First-principles data

* α-quartz O2Si (P3_221), gallium–arsenic defect pair (Ga_{Si}–As_{Si}), charge +1, spin 1/2, about C1 symmetry, nucleus: As with 4 O at 1.65 to 1.68 Å, part of the defect, 4.39 Å from the atom with the most spin: DD-PBE0 on HSE06 geometries (remark: HSE06, which gave the structure, may spread the hole too far) ⁷⁵As NQCC -42.6 MHz, Voronoi spin population of the atom 0.000 electrons
* homogeneous gas reaction WF6 + SiHCl → W(SiHClF)F5 (bond insertion): r2SCAN-D4//ωB97X-D3(BJ) (remark: the same calculation in ωB97M-V missed its lab check on activation energies) ΔH‡(298 K) relative to separated reactants on the singlet surface 11.7 kJ/mol
* W(110) (clean surface), N atom (in NH2; bonded to 2 H, and to 2 W of the surface; one of 2 alike) of the adsorbed product of the step N2H4 → NH2* + NH2* (N2H4 dissociates at its N-N bond), coverage = 0.88/nm2: r2SCAN+rVV10 (remark: the product may have lower forms) shortest N–H bond length 1.01 Å, distance from N to its farthest bonded H neighbor 1.02 Å, nitrogen–tungsten bond distance to the surface 2.17 Å, z − z(top heavy atom of the adsorbate-free surface) 1.8 Å
* GaN(0001) with three F for every four top Ga atoms, ligand transfer F* + TiCl4 → Cl* + TiFCl3, which hands Cl to a top Ga atom (originally bonded to 3 N and 3 F), simulation cell with a 1.40 nm² cross-section parallel to the surface: ωB97M-V//r2SCAN+rVV10 (remark: not checked against measurements; other bonds change too; the polar slab has an unscreened field) E_ads of the reactant prior to reaction (more negative = stronger binding) -2.57 eV, overall reaction energy, separated reactants to separated products -0.61 eV, ΔE_rxn (separated reactants → adsorbed products, before desorption) -2.09 eV, energy to desorb the gaseous product 1.48 eV
* wurtzite OZn, nitrogen–silver defect pair (N_{O}–Ag_{Zn}), charge +1, spin 1/2, about Cs symmetry, nucleus: O with 4 Zn at 1.94 to 1.98 Å, 4.08 Å from the atom with the most spin, mean of 2 alike: DD-PBE0 on HSE06 geometries (remark: this charge is never the stable one; the ground state is unsure) ¹⁷O A_iso 9.22 MHz, axial component of the ¹⁷O hyperfine tensor, (A∥ − A_iso)/2 2.37 MHz, oxygen-17 quadrupole coupling constant (QCC) -0.74 MHz, Voronoi spin population of the atom -0.016 electrons
* amorphous Ga-Zn oxide (Ga:Zn = 2:1), Zn atom (bonded to 4 O; 2.51 Å from the defect) at interstitial H (charge -1; as a hydroxyl; nearest metals Ga at 2.4 Å, Zn at 2.5 Å, Zn at 2.6 Å, Zn at 2.6 Å and Ga at 2.7 Å): r2SCAN (remark: such values missed their lab check; a learned potential made the glass; metals trap two of the electrons; includes a lasting rearrangement of the glass) ⁶⁷Zn C_Q 23.7 MHz, asymmetry parameter η of the electric field gradient tensor 0.69
* w-AlN, hydrogen–titanium defect pair (H_{i}–Ti_{Al}), charge -1, Cs symmetry, local vibrational mode: the highest of 3, mainly a stretch of Ti-H: PBEsol at r2SCAN's lattice harmonic vibrational wavenumber 1803 cm-1
* transition state of the gas-phase protolysis Ir(MeCp)(chd) + HBr → Ir(chd)Br + MeCpH, singlet path; MeCpH: 1-methylcyclopentadiene, chd: 1,3-cyclohexadiene: ωB97X-D3(BJ) H-C distance (forming bond) 1.16 Å, Mayer bond order between the bond-forming H and C atoms 0.75